TiZr2CrN4 (space group R3m) by HSE06 => calculated E_g 0.00 eV
Br2Cl2H2LiRb (space group C2), -1.2% uniaxial strain along [010] by HSE06 => calculated E_g 5.62 eV
Fe2Pt (space group P-3m1), at 20 GPa by r2SCAN-L => calculated E_g 0.00 eV
As3GaIn3N (space group R3m), at 4 GPa by LDA => calculated E_g 0.00 eV
Ta3Te8W (space group P-6m2), at 8 GPa by SCAN => calculated E_g 0.00 eV
GaRu2Sc3 (space group P4/mmm) by TM => calculated E_g 0.00 eV
C8H26Al2N4 (space group P-1), +2% biaxial strain in the (001) plane, other dimensions held by r2SCANh => calculated E_g 4.84 eV
Ag3FO4S (space group P-43m), -1.2% biaxial strain in the (001) plane by DD-RSH-CAM => calculated E_g 4.47 eV